DFT results

interstitial C atom close to the interface between SiO₂ and 4H-SiC(11̄00), 1.0 Å into the amorphous SiO2 from interface 2, bonded to 1 C + 1 O at charge +2, bonded to 1 C + 1 O + 1 Si at charge -2, Fermi level at the VBM of 4H-SiC, against graphite
functional: r2SCAN
remark: one site in one model; not converged with the cell's size; not checked against measurements
formation energy (charge -2): 7.98 eV